cubic Si (Fd3̄m, No. 227), in shear on (111) along [11-2], other stresses relaxed / DFT (r2SCAN) (remark: this method missed its lab check) / ideal shear strength (first peak of the true stress): 9.25 GPa / ratio of the ideal strength to the shear modulus: 0.153